Calculated properties

transition-state theory on HSE06-D3(BJ)//r2SCAN+rVV10 with a ωB97M-V cluster correction gives the reaction O-H* + SiH2Cl2 → O-SiH2Cl* + HCl (first ligand exchange) on Si(100)-(2×1), with one OH and one H on each dimer, and every OH on the same side of the row (1.18 nm² cell) (remark: r2SCAN+rVV10 missed its lab check on barriers) a decadic logarithm of the unimolecular rate constant (s⁻¹) for reaction of the adsorbed complex at 300 °C of 7.4 and a decadic logarithm of the unimolecular rate constant (s⁻¹) for reaction of the adsorbed complex at 400 °C of 8.1.

transition-state theory on r2SCAN+rVV10 predicts that the reaction SiH3CH3(g) → SiH2CH3* + H* (dissociative adsorption) at the two atoms of one dimer (bare Si and bare Si) on clean Si0.5Ge0.5(001)-2×1 (2.46 nm² cell) (remark: this method missed its lab check on barriers; one random arrangement of the alloy) has a log k (base 10, s⁻¹) referenced to the adsorbed state, T = 800 °C of 11.1 and a log k (base 10, s⁻¹) referenced to the adsorbed state, T = 1000 °C of 11.3.